Simulation summary

At the r2SCAN meta-GGA level, interstitial C at the Σ5 (310)[001] symmetric tilt grain boundary in θ-CuAl2 (one solute per 0.91 nm² of boundary area) (remark: not checked against measurements) shows a segregation energy from an interstitial site in bulk CuAl2 (negative if bound) (most stable site) of -0.29 eV.